DFT results

Calculations on the reaction Ru(cymene)(tmm)* → Ru(cymene)* + tmm* on Ru(0001) precovered with 5.0 O per nm² (1.59 nm² cell, cymene: p-cymene, tmm: trimethylenemethane) with harmonic transition-state theory on RPBE//rev-vdW-DF2 (remark: the path may rise further; any barrier to entering the layer is left out; only an estimate, as no saddle converged; may be too fast, as any rise to the separated fragments isn't counted) yield a log10 of the unblocked reaction probability per gas-surface encounter at 300 °C (no blocking by the layer) of -22.9.
With harmonic transition-state theory on rev-vdW-DF2, we obtain for the loss of one H atom from adsorbed NH3 to the Mo(110) surface, leaving NH2* and H*, at a PF3 precoverage of 3.6 per nm² (A = 1.12 nm²) (remark: this method missed its lab check on clean surfaces' barriers; any barrier to entering the layer is left out) a log10 of the unblocked reaction probability per gas-surface encounter at 300 °C (no blocking by the layer) of 0.0.
With harmonic transition-state theory on RPBE//rev-vdW-DF2, we obtain for the reaction H2* → 2 H* on Ir(211) precovered with 9.1 O per nm² (1.09 nm² cell) (remark: the layer has a lower arrangement that the search missed; the search may have missed a lower arrangement of the layer; the saddle is mainly another motion than the bond's breaking) a log10 of the unblocked reaction probability per gas-surface encounter at 300 °C (no blocking by the layer) of -4.1.